First-principles data

DFT (r2SCAN) run on Ca2YZn4Si4 (Immm) finished: mean atomic volume = 19.0 Å3/atom
DFT (r2SCAN) run on Ba2MgPt4Ge3 (P-4m2) finished: imaginary part of the interband dielectric function at 3 eV = 9.0, imaginary part of the interband dielectric function at 5 eV = 6.5
DFT (r2SCAN) run on Sc6PdSi2 (P-62m) finished: Pd-site V_zz = 12.4 ×10²¹ V/m², Pd quadrupolar asymmetry parameter η_Q = 0.00, unsigned quadrupole coupling constant (QCC) of Pd = 198 MHz, highest NQR transition frequency for Pd = 59.4 MHz, Si-site V_zz = 1.55 ×10²¹ V/m², Si quadrupolar asymmetry parameter η_Q = 0.00
DFT (r2SCAN) run on YbMn2As2 (P-3m1) finished: density of states at the Fermi level = 0.16 per eV per atom
r2SCAN+rVV10 run on C22H18O8 (P-1) finished: effective mass of electrons = 4.40 m_0
DFT (r2SCAN) run on SrZn2Si2 (I4/mmm) finished: imaginary part of the interband dielectric function at 0.5 eV = 8.8, imaginary part of the interband dielectric function at 0.75 eV = 6.0, imaginary part of the interband dielectric function at 1 eV = 6.8, imaginary part of the interband dielectric function at 1.25 eV = 8.8, imaginary part of the interband dielectric function at 1.5 eV = 13, imaginary part of the interband dielectric function at 2 eV = 23
DFT (r2SCAN) run on NiAs2 (Pbca) finished: ħω_p = 1.87 eV, Fermi velocity v_F (rms) = 3.82 ×10⁵ m/s, ρ·λ = 56.5 ×10⁻¹⁶ Ω m², lowest plasma frequency ω_p = 1.69 eV, ω_p,max = 2.01 eV, best-axis ρλ = 48.4 ×10⁻¹⁶ Ω m²
DFT (r2SCAN) run on HfTi2Ru (P4/mmm), 99Ru Mössbauer spectrum finished: Ru IS vs. Ru metal = 0.04 mm/s, Ru Mössbauer quadrupole coupling constant e²qQ = 0.02 mm/s, Ru-site V_zz = 0.20 ×10²¹ V/m², Ru quadrupolar asymmetry parameter η_Q = 0.00